Computed values

Crystal, Space group, Functional, Result
Sc3BiNa4S8, "R-3m, No. 166", r²SCAN + spin-orbit coupling, valence-band spin-splitting energy 0.00 meV; valence-band spin-splitting strength α_v 0.00 eV Å; conduction-band spin splitting Δ_c 0.00 meV; spin-splitting coefficient α for conduction electrons 0.00 eV Å
PbLaO5N, "Cm, No. 8", r²SCAN + spin-orbit coupling, valence-band spin-splitting energy 5 meV; valence-band spin-splitting strength α_v 0.11 eV Å; conduction-band spin splitting Δ_c 11 meV
RbAlF4, Pmmn, r²SCAN + spin-orbit coupling, valence-band spin-splitting energy 0.00 meV; valence-band spin-splitting strength α_v 0.00 eV Å; conduction-band spin splitting Δ_c 0.00 meV; spin-splitting coefficient α for conduction electrons 0.00 eV Å
Cu2Y2O2TeS, "P4mm, No. 99", r²SCAN + spin-orbit coupling, valence-band spin-splitting energy 0.00 meV; valence-band spin-splitting strength α_v 0.06 eV Å; conduction-band spin splitting Δ_c 0.00 meV
CuBaAs, "I41md, No. 109", r²SCAN + spin-orbit coupling, valence-band spin-splitting energy 1 meV; conduction-band spin splitting Δ_c 0.00 meV; spin-splitting coefficient α for conduction electrons 0.16 eV Å
MgSO4, "I-4, No. 82", r²SCAN + spin-orbit coupling, valence-band spin-splitting energy 0.00 meV; conduction-band spin splitting Δ_c 0.00 meV
C12H14N2O3S3, P-1, r²SCAN + spin-orbit coupling, valence-band spin-splitting energy 0.00 meV; valence-band spin-splitting strength α_v 0.00 eV Å; conduction-band spin splitting Δ_c 0.00 meV; spin-splitting coefficient α for conduction electrons 0.00 eV Å
YAcF6, P42/m, r²SCAN + spin-orbit coupling, valence-band spin-splitting energy 0.00 meV; valence-band spin-splitting strength α_v 0.00 eV Å; conduction-band spin splitting Δ_c 0.00 meV; spin-splitting coefficient α for conduction electrons 0.00 eV Å
YVSe2S2, P-1, r²SCAN + spin-orbit coupling, valence-band spin-splitting energy 0.00 meV; valence-band spin-splitting strength α_v 0.00 eV Å; conduction-band spin splitting Δ_c 0.00 meV; spin-splitting coefficient α for conduction electrons 0.00 eV Å
MgAcON, "Pca21, No. 29", r²SCAN + spin-orbit coupling, valence-band spin-splitting energy 1 meV; conduction-band spin splitting Δ_c 10 meV; spin-splitting coefficient α for conduction electrons 0.21 eV Å
Al11AgO17, "Cmcm, No. 63", r²SCAN + spin-orbit coupling, valence-band spin-splitting energy 0.00 meV; valence-band spin-splitting strength α_v 0.00 eV Å; conduction-band spin splitting Δ_c 0.00 meV; spin-splitting coefficient α for conduction electrons 0.00 eV Å
AuAg2CsS2, "C2/m, No. 12", r²SCAN + spin-orbit coupling, valence-band spin-splitting energy 0.00 meV; valence-band spin-splitting strength α_v 0.00 eV Å; conduction-band spin splitting Δ_c 0.00 meV; spin-splitting coefficient α for conduction electrons 0.00 eV Å